Simulation summary

DFT-PBEsol gives the (11-20) surface of Hg2CdSe3 in P3m1, no. 156 (d_slab = 8.7 Å) a valence band maximum below the vacuum level of 5.42 eV.
DFT-PBEsol gives AlCuCo in I4mm, no. 107 an incompressibility of 175 GPa.